## Ti2Ta2Ga5Sb3 in P2
r2SCAN+rVV10 results
E_form: -0.3 eV per atom